[AM05] BaO4Sr3 [Pm-3m, cubic] (remark: doubtful: it includes the strain energy of another functional's geometry): enthalpy of mixing ΔH_mix from the Fm-3m end members BaO and SrO = 34.41 meV per atom